r2SCAN (CP2K, on a learned potential's structure, transmission mesh ang: 130) gives a 2-fold supercell of the copper Σ3(111) grain boundary containing interstitial carbon at position 3 a specific resistance AR of 0.612 fΩ m².

HSE06 (our DFT code, unrelaxed, spin orbit: False) predicts that interstitial Sb in the amorphous film of an a-Ti0.50Si0.50/Si contact (site 1, 4 Ti and 5 Si neighbors, sample 23) has an energy of segregation from the bulk of 0.04 eV and an electron Schottky barrier shift ΔφBn of -0.145 eV.

r2SCAN predicts that B for Ge in the film (site 1, with 5 Ti and 1 Ge as neighbours) at a contact of amorphous Ti0.50(Si,Ge)0.50 on Si0.5Ge0.5, sample 13 has a ΔV on dopant incorporation of 0.877 Å3, a remaining energy difference once the dopant is removed of 6e-05 eV and an absolute residual ΔV after dopant removal of 0.045 Å3.

r2SCAN predicts that interstitial B in the amorphous film of an a-Hf0.50Si0.50/Si contact (site 2, 3 Hf and 5 Si neighbors, sample 3) has a ΔV on dopant incorporation of 2.13 Å3, a remaining energy difference once the dopant is removed of 0.00058 eV and an absolute residual ΔV after dopant removal of 0.18 Å3.

HSE06 + SOC gives Sn_Si at the a-Pt0.50Si0.50/Si contact (plane 1, site 1, 4 Si neighbours, sample 1) an energy of segregation from the bulk of -0.17 eV and an electron Schottky barrier shift ΔφBn of -0.056 eV.

HSE06 (VASP, on relaxed structures, cutoff ev: 600, fock grid: Normal, force limit: 0.02) gives the hop of sulfur along Si(III)-O-Si(IV) at the interface between silicon (110) and SiO2 (structural model C, across site 13 with a bond angle of 136° at O) a migration energy of 1.41 eV.

a tunnelling model on HSE06 + SOC gives P for Ge in the film (site 3, with 4 Ti and 2 Si as neighbours) at a contact of amorphous Ti0.33(Si,Ge)0.67 on Si0.5Ge0.5, sample 3 a log base 10 of the area-specific contact resistance in Ω cm² of -9.09.

LDA (SIESTA, on a learned potential's structure, single-ζ, mesh ang: 28, reach ang: 10, transmission mesh ang: 130) predicts that a Σ11(113) grain boundary in Mo with vacancies at both the loose site and the tight site has a specific resistance AR of 0.775 fΩ m².